Computed values

ScAlSi (space group Cmcm) | PBE | shear elastic modulus 66 GPa | elastic modulus 161 GPa
marcasite-type osmium diphosphide | PBE | shear elastic modulus 156.2 GPa | elastic modulus 375 GPa
LiAlGeO4 (space group Imma) | r²SCAN | shear elastic modulus 103 GPa | elastic modulus 255 GPa
Th2NH3 (space group P-3m1) | r²SCAN | shear elastic modulus 61 GPa | elastic modulus 161 GPa
SrPt5Te (space group P4/mmm) | r²SCAN | shear elastic modulus 47 GPa | elastic modulus 126 GPa
Tm6AuBi2 (space group P-62m) | r²SCAN | shear elastic modulus 33 GPa | elastic modulus 84 GPa
cesium magnesium hexacyanoferrate(II) (space group Fm-3m) | r²SCAN+rVV10 | shear elastic modulus 18 GPa | elastic modulus 49 GPa
LiU3O8 (space group Amm2) | r²SCAN | shear elastic modulus 58 GPa | elastic modulus 156 GPa
LiNi2AlO6 (space group C2/m) | r²SCAN | shear elastic modulus 49 GPa | elastic modulus 123 GPa
YbRu2P2 (space group I4/mmm) | r²SCAN | shear elastic modulus 99.7 GPa | elastic modulus 243 GPa
MoPt (space group P4/mmm) | r²SCAN | shear elastic modulus 151 GPa | elastic modulus 387 GPa
aluminum phosphate (space group I-4) | r²SCAN | shear elastic modulus 24 GPa | elastic modulus 52 GPa; vs experiment: AlPO4 (berlinite, P3121): shear modulus 33 GPa (single crystal, 298 K, isotropic average)